According to RPBE, diffusive transport of sulfur along the Σ3[1-10](111) symmetric tilt GB in copper (fcc) (remark: the same calculation in r2SCAN missed its lab check) has an energy of substitutional S relative to the lowest-energy S configuration there of 0.00 eV, an energy of the S_Cu–V_Cu pair relative to the most stable S state there of 0.62 eV and a relative energy of the S interstitial or interstitialcy, referenced to the most stable S state there of 1.55 eV.